Simulation summary

monoclinic PZT 50/50 (space group Cm), electrons in the conduction band by HSE06 + SOC => S (900 K, doping 1e+18 cm⁻³) -655 μV/K, S (900 K, doping 1e+19 cm⁻³) -457 μV/K, S (900 K, doping 1e+20 cm⁻³) -266 μV/K, S (900 K, doping 1e+21 cm⁻³) -110 μV/K
LiGaAs2O7 (space group C2), holes by r2SCAN + SOC => S (900 K, doping 1e+18 cm⁻³) 836 μV/K, S (900 K, doping 1e+19 cm⁻³) 638 μV/K, S (900 K, doping 1e+20 cm⁻³) 440 μV/K, S (900 K, doping 1e+21 cm⁻³) 244 μV/K
orthorhombic Ge1 Hf1 Pt1 (space group Pnma), valence-band holes by HSE06 + SOC => S (900 K, doping 1e+18 cm⁻³) -21 μV/K, S (900 K, doping 1e+19 cm⁻³) -19 μV/K, S (900 K, doping 1e+20 cm⁻³) 0 μV/K, S (900 K, doping 1e+21 cm⁻³) 74 μV/K
cubic cesium dodecaborate (space group Fm-3), valence-band holes by r2SCAN + SOC (remark: The holes are so heavy that they may hop rather than move in bands, which the calculation assumes) => S (900 K, doping 1e+18 cm⁻³) 997 μV/K, S (900 K, doping 1e+19 cm⁻³) 799 μV/K, S (900 K, doping 1e+20 cm⁻³) 600 μV/K, S (900 K, doping 1e+21 cm⁻³) 401 μV/K
monoclinic potassium tetrabromozincate (space group P21), electrons in the conduction band by HSE06 + SOC => S (900 K, doping 1e+18 cm⁻³) -512 μV/K, S (900 K, doping 1e+19 cm⁻³) -316 μV/K, S (900 K, doping 1e+20 cm⁻³) -139 μV/K
monoclinic Ge3 Se1 Te2 (space group C2/m), electrons in the conduction band by r2SCAN + SOC (remark: The undoped crystal's own electrons and holes change the coefficient by 10 μV/K or more up to 10¹⁸ per cm³ at 300 K, up to 10¹⁹ at 600 K and up to 10²⁰ at 900 K, and the second set's often at heavier doping and lower temperature too. Those values, of which some even have their sign reversed, hang on the gap, and on giving electrons and holes the same relaxation time. r2SCAN usually makes a gap too narrow. HSE06 gives these bands a gap of 0.31 eV) => S (900 K, doping 1e+18 cm⁻³) 49 μV/K, S (900 K, doping 1e+19 cm⁻³) -1 μV/K, S (900 K, doping 1e+20 cm⁻³) -239 μV/K, S (900 K, doping 1e+21 cm⁻³) -154 μV/K
monoclinic Ba1 F8 Sc2 (space group C2/m), valence-band holes by r2SCAN + SOC (remark: The holes are so heavy that they may hop rather than move in bands, which the calculation assumes) => S (900 K, doping 1e+18 cm⁻³) 846 μV/K, S (900 K, doping 1e+19 cm⁻³) 648 μV/K, S (900 K, doping 1e+20 cm⁻³) 449 μV/K, S (900 K, doping 1e+21 cm⁻³) 247 μV/K
inverse perovskite Sc3InC, valence-band holes by r2SCAN + SOC (remark: The undoped crystal's own electrons and holes change the coefficient by 10 μV/K or more up to 10²⁰ per cm³ at 300 K, up to 10²⁰ at 600 K and up to 10²¹ at 900 K, and the second set's often at heavier doping and lower temperature too. Those values, of which some even have their sign reversed, hang on the overlap, and on giving electrons and holes the same relaxation time. r2SCAN can close a real gap. HSE06 gives these bands no gap) => S (900 K, doping 1e+18 cm⁻³) -11 μV/K, S (900 K, doping 1e+19 cm⁻³) -9 μV/K, S (900 K, doping 1e+20 cm⁻³) 9 μV/K, S (900 K, doping 1e+21 cm⁻³) 106 μV/K
monoclinic lanthanum calcium borate (space group C2), valence-band holes by r2SCAN + SOC (remark: The holes are so heavy that they may hop rather than move in bands, which the calculation assumes) => S (900 K, doping 1e+18 cm⁻³) 915 μV/K, S (900 K, doping 1e+19 cm⁻³) 716 μV/K, S (900 K, doping 1e+20 cm⁻³) 518 μV/K, S (900 K, doping 1e+21 cm⁻³) 319 μV/K
Ba2Mg2As2O (space group C2/m), holes by HSE06 + SOC => S (900 K, doping 1e+18 cm⁻³) 737 μV/K, S (900 K, doping 1e+19 cm⁻³) 539 μV/K, S (900 K, doping 1e+20 cm⁻³) 342 μV/K, S (900 K, doping 1e+21 cm⁻³) 158 μV/K
tetragonal Al1 B1 S4 Zn1 (space group I-4), valence-band holes by r2SCAN + SOC => S (900 K, doping 1e+18 cm⁻³) 821 μV/K, S (900 K, doping 1e+19 cm⁻³) 623 μV/K, S (900 K, doping 1e+20 cm⁻³) 425 μV/K, S (900 K, doping 1e+21 cm⁻³) 230 μV/K
tetragonal Ca1 Cr2 O8 Sr1 (space group I-4m2), electrons in the conduction band by HSE06 + SOC => S (900 K, doping 1e+18 cm⁻³) -681 μV/K, S (900 K, doping 1e+19 cm⁻³) -483 μV/K, S (900 K, doping 1e+20 cm⁻³) -288 μV/K, S (900 K, doping 1e+21 cm⁻³) -118 μV/K